Computed values

1. Ru(0001), with a quarter layer of O in hcp hollows (2×2), C atom (in C5O5W; bonded to O and W, and to 3 Ru of the surface; one of 2 alike) of reacted W(CO)6 (split into C5O5W (on Ru) and CO (on Ru)), coverage 0.99 per nm²: r2SCAN ΔSCF on r2SCAN+rVV10 geometries (remark: its lab check passed, but had no case like this; other products may be lower) C 1s XPS peak position on a Fermi-referenced binding-energy scale calibrated with one measured line 285.38 eV